Computed values

compound; space group; theory; remark; maximum zone-center phonon frequency (no LO-TO splitting) [1/cm]
RuZrTi2N4; P-6m2; DFT (PBEsol); without LO-TO splitting; 572